When monoclinic InSe [C2/m] is calculated with r2SCAN+rVV10, the calculated smallest direct band-gap energy E_g,dir is 1.55 eV. Experiment gives InSe (hexagonal layered) a smallest direct gap of 1.4 eV.